Computed values

Formula & Symmetry & Case & Functional & Remark & Result \\
\hline
In$_8$P$_7$As & R3 & uniaxial strain ∥ [0001]: -3.6% & PBE+D4 & - & strain energy E$_s$ 8.480 meV per atom; axial stress under uniaxial loading (tensile positive) -3.123 GPa \\
Hf$_5$CuSn$_3$ & P6$_3$/mcm & +2% biaxial strain in (0001), no Poisson relaxation & SevenNet-0 (machine-learned potential) & - & strain energy E$_s$ 12.91 meV per atom; mean in-plane stress (negative in compression) 4.794 GPa \\
24R-SiC & R3m & +2.4% biaxial strain in the (0001) plane & MACE-MPA-0 (machine-learned potential) & - & strain energy E$_s$ 20.99 meV per atom; mean in-plane stress (negative in compression) 12.73 GPa \\
fluorite-type NiSi$_2$ & - & (001) plane strained biaxially by +3% & GFN1-xTB (tight binding) & - & strain energy E$_s$ 1.300 meV per atom; mean in-plane stress (negative in compression) 0.892 GPa \\
WSSe & - & nanosheet, +1.5% equibiaxial in-plane strain & DFT-PBEsol & - & strain energy E$_s$ 6.454 meV per atom; mean in-plane 2D stress (positive = tensile) 2.385 N/m \\
TiCo$_2$Be & Fm$\bar{3}$m & (110) plane strained biaxially by +0.75% & PET-OMat-S (machine-learned potential) & - & strain energy E$_s$ 1.320 meV per atom; mean in-plane stress (negative in compression) 2.539 GPa \\
Si$_3$GeN$_4$SeO & P1 & +1.5% biaxial strain in (100), no Poisson relaxation & DFT-PBEsol & - & strain energy E$_s$ 6.053 meV per atom; mean in-plane stress (negative in compression) 4.805 GPa \\
ScCu$_2$InO$_4$ & P2/m & [100] axis strained by -4.5%, remaining dimensions unchanged & SevenNet-0 (machine-learned potential) & - & strain energy E$_s$ 15.27 meV per atom; axial stress under uniaxial loading (tensile positive) -8.105 GPa \\
TaIrAl$_2$ & I$\bar{4}$m2 & uniaxial strain ∥ [110]: -1.2% & MACE-MPA-0 (machine-learned potential) & - & strain energy E$_s$ 1.524 meV per atom; axial stress under uniaxial loading (tensile positive) -2.698 GPa \\
Sn2GeSi & P-4m2 & +1% biaxial strain in the (001) plane & DFT-PBEsol & - & strain energy E$_s$ 1.360 meV per atom; mean in-plane stress (negative in compression) 0.875 GPa \\
4H-Ge & P6$_3$/mmc & (0001) plane strained biaxially by -1.5% & PET-OMAD-S (machine-learned potential) & - & strain energy E$_s$ 4.896 meV per atom; mean in-plane stress (negative in compression) -2.360 GPa \\
Cu & Fm-3m & +0.8% uniaxial strain along [111] & GFN1-xTB (tight binding) & - & strain energy E$_s$ 0.058 meV per atom; axial stress under uniaxial loading (tensile positive) 0.306 GPa \\
Cd$_7$SSe$_2$Te$_4$ & Cm & (001) plane strained biaxially by +0.8% & Stillinger-Weber (force field) & - & strain energy E$_s$ 0.909 meV per atom; mean in-plane stress (negative in compression) 0.598 GPa \\
Hg$_6$ZnSeTe$_6$ & R3m & [0001] axis strained by +2%, remaining dimensions unchanged & PET-OMAD-S (machine-learned potential) & - & strain energy E$_s$ 2.977 meV per atom; axial stress under uniaxial loading (tensile positive) 1.431 GPa \\
hexagonal diamond Si & P63/mmc & -0.75% biaxial strain in the (0001) plane & DFT-PBEsol & - & strain energy E$_s$ 1.657 meV per atom; mean in-plane stress (negative in compression) -1.731 GPa \\
ZrSi$_2$O$_6$ & C222 & +1.5% [001]/[100] shear strain & CHGNet 0.3.0 (machine-learned potential) & - & strain energy E$_s$ 0.217 meV per atom; stress in shear 0.283 GPa \\
Hf$_2$Zr$_2$CN$_3$ & R3m & [0001] axis strained by +3%, remaining dimensions unchanged & PET-OMat-S (machine-learned potential) & - & strain energy E$_s$ 13.16 meV per atom; axial stress under uniaxial loading (tensile positive) 11.47 GPa \\
zinc-blende SiGe & - & (001) plane strained biaxially by +1.6% & Tersoff (force field) & - & strain energy E$_s$ 5.065 meV per atom; mean in-plane stress (negative in compression) 2.342 GPa \\
Ba$_3$ZrTi$_2$O$_9$ & Pmm2 & uniaxial strain ∥ [001]: -2% & PET-OMAD-S (machine-learned potential) & - & strain energy E$_s$ 2.726 meV per atom; axial stress under uniaxial loading (tensile positive) -3.372 GPa \\
Ga$_2$NP & Cm & uniaxial strain ∥ [001]: +1.5% & DFT-PBEsol & - & strain energy E$_s$ 1.664 meV per atom; axial stress under uniaxial loading (tensile positive) 2.552 GPa \\
HfGe$_2$TiO$_8$ & Pmm2 & uniaxial strain ∥ [010]: +2% & PET-OMat-S+D3(BJ) (machine-learned potential) & - & strain energy E$_s$ 2.306 meV per atom; axial stress under uniaxial loading (tensile positive) 3.306 GPa \\
RbSrLaTeO$_6$ & F$\bar{4}$3m & (111) plane strained biaxially by +0.8% & DFT-PBE & doubtful: the cells may differ in a second way, such as a distortion that only some of them made, so their differences needn't come from the stated change & strain energy E$_s$ -2.113 meV per atom; mean in-plane stress (negative in compression) 0.070 GPa \\
ZnTe & F$\bar{4}$3m & [001] axis strained by +1.6%, remaining dimensions unchanged & DFT-PBE & - & strain energy E$_s$ 1.318 meV per atom; axial stress under uniaxial loading (tensile positive) 0.998 GPa \\
SnSiO$_4$ & C2 & uniaxial strain ∥ [010]: +1.5% & DFT-PBE & - & strain energy E$_s$ 0.465 meV per atom; axial stress under uniaxial loading (tensile positive) 0.755 GPa \\